an extra Nb atom in amorphous Ta4N5, relaxed from the largest voids, mean over sites / r²SCAN (remark: a learned potential made the glass) / Bader charge of Nb at rest: 1.47 e / atomic volume of Nb at its relaxed site from Bader analysis: 13.2 Å³ / magnetic moment of Nb at its equilibrium site: 0.0 μB / nearest-neighbor distance of Nb in the relaxed structure: 2.14 angstrom
Nb/1H-NbS2 monolayer with one upper-face S monovacancy (one Nb atom, no substrate), adsorption site on approach from below / rev-vdW-DF2 / atoms-in-molecules (AIM) charge on Nb: 1.22 e / Hirshfeld spin moment of Nb: 0.00 μB / M_tot: 0 μB / shortest Nb-S distance: 2.27 angstrom / smallest Nb···Nb distance: 2.93 angstrom